compound; space group; system; functional; result
CuVO2; R-3m; temperature: 300; Boltzmann equation in PET-OMat, on a structure that the potential relaxed and DFT didn't; "mean lattice thermal conductivity at 300 K by the Boltzmann equation in a learned potential 17.61 W/(m K); lattice thermal conductivity in its best direction at 300 K by the Boltzmann equation in a learned potential 24.70 W/(m K); lattice thermal conductivity in its worst direction at 300 K by the Boltzmann equation in a learned potential 14.07 W/(m K); ratio of the best direction's lattice thermal conductivity to the worst's at 300 K by the Boltzmann equation in a learned potential 1.76; mean lattice thermal conductivity with one isotope of each element at 300 K by the Boltzmann equation in a learned potential 17.76 W/(m K); mean width of the phonons, as a share of their frequency, at 300 K by the Boltzmann equation in a learned potential 5.86 %"
AgGeSbS3; P21/c; -; r²SCAN; volume 23.6 Å³/atom